Calculated properties

compound, system, method, remark, energy change on moving the solute from a substitutional site in bulk Au to the segregation site [eV]
Tl at the fcc Au Σ7 (321)[-111] symmetric tilt GB, "solute on the Au site 2.6 Å away from the interface plane, boundary area of 0.95 nm² per solute atom", DFT-r2SCAN, this method missed its lab check, -0.22